With ωB97X-D3(BJ), we obtain for the transition state of the gas-phase ligand exchange ZrF4 + SiH2I2 → ZrF3I + SiH2FI (singlet path) a Zr-F distance (breaking bond) of 2.19 Å, a Zr-F Mayer bond order (breaking bond) of 0.32, a Si-I distance (breaking bond) of 2.75 Å, a Si-I Mayer bond order (breaking bond) of 0.60, a Zr-I distance (forming bond) of 2.82 Å and a Zr-I Mayer bond order (forming bond) of 0.66.

Calculations on ZrHF3 + BH3 → ZrH2F2 + BH2F (gas-phase ligand exchange) with ωB97X-D3(BJ) yield a Zr-F distance (reacting bond in the first reactant) of 1.90 Å, a Zr-F Mayer bond order (reacting bond in the first reactant) of 0.94, a Hirshfeld charge on the Zr in the first reactant of 0.95 e, a B-H distance (reacting bond in the second reactant) of 1.20 Å, a B-H Mayer bond order (reacting bond in the second reactant) of 0.98 and a Hirshfeld charge on the B in the second reactant of 0.18 e.